Computed values

The (110) facet of OsReTa2 in Fm-3m was studied in the study of adsorption in HSE06 (starting from r2SCAN's structures), where its DFT-HSE06 adsorption energy of atomic hydrogen equals -1.198 eV.